Crystal & Symmetry & Theory & Result \\
\hline
AuZn$_{2}$ & I4/mmm & r2SCAN meta-GGA & atomic volume 15.3 Å³/atom \\
MgHg$_{2}$ZnSe$_{4}$ & I$\bar{4}$2m & r2SCAN+rVV10 & incompressibility 56 GPa \\
AlMoO$_{4}$ & Cmmm & Boltzmann equation in r2SCAN+U & relative contribution of phonon coherences to the lattice thermal conductivity at 300 K (BTE, r2SCAN+U) 1.93 %; r2SCAN+U average phonon linewidth-to-frequency ratio at 300 K 1.6 % \\
CaPt$_{3}$S$_{4}$ & Pm$\bar{3}$n & r2SCAN meta-GGA & atomic volume 18.2 Å³/atom \\